Simulation summary

Na4Mg2SeS3 (space group Fmm2, #42), ε_[010] = +3%, uniaxial | PET-OMat-S (machine-learned potential) | strain energy 2.764 meV/atom | uniaxial stress (tension positive) 1.155 GPa
GaAlAsSb (space group R3m, #160) | DFT-PBE | lattice constant a 4.224 angstrom | unit cell dimension c 20.76 angstrom | ρ 4.557 g/cm3 | average nearest-neighbor distance 2.543 angstrom
NaTlO (space group P63mc, #186), biaxial ε∥ = +0.5%, (0001) plane | DFT-PBEsol | lattice constant a 3.485 angstrom | unit cell dimension c 11.39 angstrom | ρ 6.747 g/cm3 | average nearest-neighbor distance 2.354 angstrom | d_min(Tl–first shell) 2.458 angstrom | longest center-to-vertex distance in the Tl coordination polyhedron 2.458 angstrom
ordered Ge0.25Si0.75 (space group Fmm2, #42), ε_[001] = -1%, uniaxial | GFN1-xTB (tight binding) (remark: doubtful: the gap is so narrow that the bands may be crossed or inverted) | theoretical min. direct gap 0.318 eV
NdCoNi2B4 (space group Pm, #6) | SevenNet-l3i5 (machine-learned potential) | volume 10.6 Å³/atom
SnCdZn2O4 (space group Pm) | DFT-PBEsol | electron band mass 0.48 m₀
In6WSSe4, nanosheet | SevenNet-0 (machine-learned potential) (remark: doubtful: it includes the strain energy of another functional's geometry) | ΔHf -0.15 eV/atom
IrPtGeSi (space group P21/m, #11), ε_[010] = -4.5%, uniaxial | DFT-PBEsol | electronic DOS in a window of about ±0.2 eV centered on the Fermi energy 0.210 states/eV per atom | strain energy 18.98 meV/atom | uniaxial stress (tension positive) -8.313 GPa
Al2CS (space group R3m, #160), ε_[1-100] = +0.5%, uniaxial | HSE06@PBE | theoretical bandgap 1.78 eV
GeSi5 (space group P3m1) | DFT-HSE06 | theoretical bandgap 1.16 eV
Ta2Mo3Co3 (space group Amm2, #38), under 10 GPa pressure | LDA+SOC | electronic DOS in a window of about ±0.2 eV centered on the Fermi energy 1.225 states/eV per atom
ZrS2 (space group P42/nmc) | GFN1-xTB (tight binding) | volume 21.0 Å³/atom